Simulation summary

The reaction O-H* + Hf(NMe2)4 → O-Hf(NMe2)3* + HNMe2 (Hf(NMe2)4 = tetrakis(dimethylamido)hafnium) at a full inhibitor layer of aniline (bound by aniline + OH* → C6H6N* + H2O; 3.6 per nm²) on wurtzite CoO(0001) with 5.7 bridging OH per nm² (a model of native cobalt oxide) (A = 1.40 nm², P = 10 Pa) was studied in transition-state theory on r2SCAN+rVV10 (remark: not checked against measurements; a product has no bond to the surface, and might desorb; a surface atom is drawn up, over an unknown barrier; with estimated vibrations), where its log10 of the net turnover frequency in s⁻¹ at 150 °C, neglecting competing reactions equals -11.9, its log10 of the net turnover frequency in s⁻¹ at 250 °C, neglecting competing reactions equals -11.1 and its log10 of the net turnover frequency in s⁻¹ at 350 °C, neglecting competing reactions equals -10.5. Within transition-state theory on optB88-vdW//r2SCAN+rVV10, the reaction IiPr → C9H15N2* + H* (by C-H scission; IiPr = 1,3-diisopropylimidazol-2-ylidene) on bare Ru(0001) slab (A = 1.01 nm², P = 10 Pa) (remark: r2SCAN+rVV10 missed its lab check on sticking probabilities; assumes that the H is carried off; crowded by its periodic images) is found to have a log10 of the net turnover frequency in s⁻¹ at 150 °C, neglecting competing reactions of 4.3, a log10 of the net turnover frequency in s⁻¹ at 250 °C, neglecting competing reactions of 4.3, a log10 of the net turnover frequency in s⁻¹ at 350 °C, neglecting competing reactions of 4.2 and a log10 of the net turnover frequency in s⁻¹ at 450 °C, neglecting competing reactions of 4.2. Within transition-state theory on rev-vdW-DF2//r2SCAN+rVV10, the reaction O-H* + MoO2Cl2 → O-MoO2Cl* + HCl at a full inhibitor layer of butanethiol (bound by BuSH + OH* → C4H9S* + H2O; 2.7 per nm²) on amorphous TiO2 with 4.1 OH per nm² (1.46 nm² cell, gas at 10 Pa) (remark: not checked against measurements; an unconfirmed saddle; one patch of a glass that a learned potential made; other bonds change too; the separated products may be too high; with estimated vibrations) is found to have a log10 of the net turnover frequency in s⁻¹ at 250 °C, neglecting competing reactions of 3.6, a log10 of the net turnover frequency in s⁻¹ at 400 °C, neglecting competing reactions of 2.7 and a log10 of the net turnover frequency in s⁻¹ at 550 °C, neglecting competing reactions of 2.1. Within transition-state theory on rev-vdW-DF2//r2SCAN+rVV10, the reaction O-H* + HfCp(NMe2)3 → O-Hf(C5H5)(NMe2)2* + HNMe2 (HfCp(NMe2)3 = (cyclopentadienyl)tris(dimethylamido)hafnium) at a full inhibitor layer of methanesulfonic acid (bound by MeSO3H + OH* → CH3SO3* + H2O; 3.4 per nm²) on a-SiO2 with an OH site density of 4.1 sites/nm² (A = 1.45 nm², P = 10 Pa) (remark: not checked against measurements; a spectator ligand has slipped on or left its metal; from a constrained structure, not a true saddle; one patch of a glass that a learned potential made; the slab has a lower form; with estimated vibrations) is found to have a log10 of the net turnover frequency in s⁻¹ at 150 °C, neglecting competing reactions of -28.2, a log10 of the net turnover frequency in s⁻¹ at 250 °C, neglecting competing reactions of -23.7 and a log10 of the net turnover frequency in s⁻¹ at 350 °C, neglecting competing reactions of -20.7. Within transition-state theory on r2SCAN+rVV10, the reaction O-H* + PH2(tBu) → O-PH(tBu)* + H2 (PH2(tBu) = (tert-butyl)phosphine) on a-Al2O3 with an OH site density of 7.2 sites/nm² (A = 1.11 nm², P = 10 Pa) (remark: this method missed its lab check on sticking probabilities; a lower path may exist; one patch of a glass that a learned potential made; the slab has a lower form; with estimated vibrations) is found to have a log10 of the net turnover frequency in s⁻¹ at 150 °C, neglecting competing reactions of -19.7, a log10 of the net turnover frequency in s⁻¹ at 250 °C, neglecting competing reactions of -16.2, a log10 of the net turnover frequency in s⁻¹ at 350 °C, neglecting competing reactions of -13.8 and a log10 of the net turnover frequency in s⁻¹ at 450 °C, neglecting competing reactions of -12.1. The reaction triazole → C2H2N3* + H* (by N-H scission, on the surface's metal atoms; triazole = 1,2,4-triazole) on clean TiN(100) surface (A = 1.16 nm², P = 10 Pa) was studied in transition-state theory on optB88-vdW//r2SCAN+rVV10 (remark: r2SCAN+rVV10 missed its lab check on sticking probabilities; assumes that the H is carried off; with estimated vibrations), where its log10 of the net turnover frequency in s⁻¹ at 150 °C, neglecting competing reactions equals 1.8, its log10 of the net turnover frequency in s⁻¹ at 250 °C, neglecting competing reactions equals 1.6, its log10 of the net turnover frequency in s⁻¹ at 350 °C, neglecting competing reactions equals 1.4 and its log10 of the net turnover frequency in s⁻¹ at 450 °C, neglecting competing reactions equals 1.3. The reaction RuO4 → RuO3* + O* on Mo(110) + (2×1)-O(3-fold hollow) at θ = 1/2 (A = 1.12 nm², P = 10 Pa) was studied in transition-state theory on r2SCAN+rVV10 (remark: this method missed its lab check on sticking probabilities; a higher saddle may lie on the way; includes a rearrangement of the surface; other bonds change too; the adsorbed molecule has a nearly broken bond; the product can fall back, so it assumes a further step that takes 1 s), where its log10 of the net turnover frequency in s⁻¹ at 150 °C, neglecting competing reactions equals -2.3, its log10 of the net turnover frequency in s⁻¹ at 250 °C, neglecting competing reactions equals -1.8, its log10 of the net turnover frequency in s⁻¹ at 350 °C, neglecting competing reactions equals -1.4 and its log10 of the net turnover frequency in s⁻¹ at 450 °C, neglecting competing reactions equals -1.2. Within transition-state theory on r2SCAN+rVV10, the reaction [C5H7O2]* + Hf(NEtMe)4 → NEtMe* + [C5H7O2]Hf(NEtMe)3 (Hf(NEtMe)4 = tetrakis(ethylmethylamido)hafnium) at a full inhibitor layer of acetylacetone (enol) (bound by Hacac + NH2* → C5H7O2* + NH3; 3.4 per nm²), less one molecule per cell, on amorphous Si3N4 with 4.3 NH2 and 4.3 NH per nm² (1.16 nm² cell, gas at 10 Pa) (remark: not checked against measurements; crowded by its periodic images; from a constrained structure, not a true saddle; its edge-sharing tetrahedra may be unusually reactive; one patch of a glass that a learned potential made; the final products' energy is unknown; the slab has a lower form; with estimated vibrations) is found to have a log10 of the net turnover frequency in s⁻¹ at 150 °C, neglecting competing reactions of -39.2, a log10 of the net turnover frequency in s⁻¹ at 250 °C, neglecting competing reactions of -32.7 and a log10 of the net turnover frequency in s⁻¹ at 350 °C, neglecting competing reactions of -28.2. The reaction AlMe2(OiPr) → AlC4H10O* + CH3* (AlMe2(OiPr) = isopropoxodimethylaluminium) at a full inhibitor layer of acetylacetone (enol) (bound by Hacac → C5H7O2* + ½ H2; 2.7 per nm²) on bare W(110) slab (A = 1.48 nm², P = 10 Pa) was studied in transition-state theory on r2SCAN+rVV10 (remark: not checked against measurements; from a constrained structure, not a true saddle; the product can fall back, so it assumes a further step that takes 1 s; with estimated vibrations), where its log10 of the net turnover frequency in s⁻¹ at 150 °C, neglecting competing reactions equals -16.7, its log10 of the net turnover frequency in s⁻¹ at 250 °C, neglecting competing reactions equals -14.1 and its log10 of the net turnover frequency in s⁻¹ at 350 °C, neglecting competing reactions equals -13.1. The reaction N-H* + MoF6 → N-MoF5* + HF on amorphous Si2N2O with 1.7 NH2, 3.4 OH and 3.4 NH per nm² (1.18 nm² cell, gas at 10 Pa) was studied in transition-state theory on rev-vdW-DF2//r2SCAN+rVV10 (remark: this method missed its lab check on sticking probabilities; includes a surface proton's move; its edge-sharing tetrahedra may be unusually reactive; one patch of a glass that a learned potential made; other bonds change too; the adsorbed by-product has given its proton to another atom; the slab has a lower form; with estimated vibrations), where its log10 of the net turnover frequency in s⁻¹ at 150 °C, neglecting competing reactions equals -2.4, its log10 of the net turnover frequency in s⁻¹ at 250 °C, neglecting competing reactions equals -2.2, its log10 of the net turnover frequency in s⁻¹ at 350 °C, neglecting competing reactions equals -2.1 and its log10 of the net turnover frequency in s⁻¹ at 450 °C, neglecting competing reactions equals -2.0. Within transition-state theory on optB88-vdW//r2SCAN+rVV10, the reaction EtOH → OEt* + H* (by O-H scission; EtOH = ethanol) on hydroxylated m-ZrO2(-111) with 4.5 bridging OH/nm² (A = 1.33 nm², P = 10 Pa) (remark: r2SCAN+rVV10 missed its lab check on sticking probabilities; a lower path may exist; includes a rearrangement of the surface; the product can fall back, so it assumes a further step that takes 1 s; with estimated vibrations) is found to have a log10 of the net turnover frequency in s⁻¹ at 150 °C, neglecting competing reactions of -4.7, a log10 of the net turnover frequency in s⁻¹ at 250 °C, neglecting competing reactions of -4.3, a log10 of the net turnover frequency in s⁻¹ at 350 °C, neglecting competing reactions of -5.4 and a log10 of the net turnover frequency in s⁻¹ at 450 °C, neglecting competing reactions of -6.4. Within transition-state theory on r2SCAN+rVV10, the reaction AlMe2(OiPr) → AlMe(OiPr)* + Me* (AlMe2(OiPr) = isopropoxodimethylaluminium) on bare Co(0001) slab (A = 0.84 nm², P = 10 Pa) (remark: this method missed its lab check on sticking probabilities; no saddle was found; the product can fall back, so it assumes a further step that takes 1 s) is found to have a log10 of the net turnover frequency in s⁻¹ at 150 °C, neglecting competing reactions of 4.4, a log10 of the net turnover frequency in s⁻¹ at 250 °C, neglecting competing reactions of 4.3, a log10 of the net turnover frequency in s⁻¹ at 350 °C, neglecting competing reactions of 3.4 and a log10 of the net turnover frequency in s⁻¹ at 450 °C, neglecting competing reactions of 0.9. The reaction O-H* + Hf(NMe2)4 → O-Hf(NMe2)3* + HNMe2 (Hf(NMe2)4 = tetrakis(dimethylamido)hafnium) at a full inhibitor layer of pivalic acid (bound by tBuCOOH + OH* → C5H9O2* + H2O; 3.3 per nm²) on a-HfO2 with an OH site density of 6.7 sites/nm² (A = 1.19 nm², P = 10 Pa) was studied in transition-state theory on r2SCAN+rVV10 (remark: not checked against measurements; a surface atom is drawn up, over an unknown barrier; an unconfirmed saddle; one patch of a glass that a learned potential made; with estimated vibrations), where its log10 of the net turnover frequency in s⁻¹ at 150 °C, neglecting competing reactions equals -28.7, its log10 of the net turnover frequency in s⁻¹ at 250 °C, neglecting competing reactions equals -24.3 and its log10 of the net turnover frequency in s⁻¹ at 350 °C, neglecting competing reactions equals -21.2. The reaction [C6H7N]* + Ru(tmm)(CO)3 → [C6H7N]Ru(tmm)(CO)2* + CO (Ru(tmm)(CO)3 = tricarbonyl(trimethylenemethane)ruthenium) at a full inhibitor layer of aniline (bound by aniline → aniline*; 1.8 per nm²) on bare Pt(111) (1.67 nm² cell, gas at 10 Pa) was studied in transition-state theory on optB88-vdW//r2SCAN+rVV10 (remark: not checked against measurements; a spectator ligand has slipped on or left its metal; an unconfirmed saddle; the product can fall back, so it assumes a further step that takes 1 s; the separated products may be too high; with estimated vibrations), where its log10 of the net turnover frequency in s⁻¹ at 150 °C, neglecting competing reactions equals -0.3, its log10 of the net turnover frequency in s⁻¹ at 250 °C, neglecting competing reactions equals -0.3 and its log10 of the net turnover frequency in s⁻¹ at 350 °C, neglecting competing reactions equals -1.0. Within transition-state theory on HSE06-D3(BJ)//r2SCAN+rVV10, the reaction [C4H9S]* + HfCl4 → Cl* + [C4H9S]HfCl3 at a full inhibitor layer of butanethiol (bound by BuSH + OH* → C4H9S* + H2O; 4.1 per nm²) on amorphous MoO3 with 4.1 OH per nm² (a model of molybdenum's native oxide) (1.46 nm² cell, gas at 10 Pa) (remark: not checked against measurements; from a constrained structure, not a true saddle; one patch of a glass that a learned potential made; the products lie above the transition state; the separated products may be too high; with estimated vibrations) is found to have a log10 of the net turnover frequency in s⁻¹ at 150 °C, neglecting competing reactions of -14.5, a log10 of the net turnover frequency in s⁻¹ at 250 °C, neglecting competing reactions of -11.9 and a log10 of the net turnover frequency in s⁻¹ at 350 °C, neglecting competing reactions of -10.1. Within transition-state theory on HSE06-D3(BJ)//r2SCAN+rVV10, the reaction butanal → C4H7O* + H* (by C-H scission) on Cu2O(100) slab with 5.6 bridge-bonded OH per nm² (native Cu oxide model) (A = 1.43 nm², P = 10 Pa) (remark: r2SCAN+rVV10 missed its lab check on sticking probabilities; a by-product's leaving isn't counted; the product can fall back, so it assumes a further step that takes 1 s; with estimated vibrations) is found to have a log10 of the net turnover frequency in s⁻¹ at 150 °C, neglecting competing reactions of -14.0, a log10 of the net turnover frequency in s⁻¹ at 250 °C, neglecting competing reactions of -14.1, a log10 of the net turnover frequency in s⁻¹ at 350 °C, neglecting competing reactions of -14.2 and a log10 of the net turnover frequency in s⁻¹ at 450 °C, neglecting competing reactions of -14.2.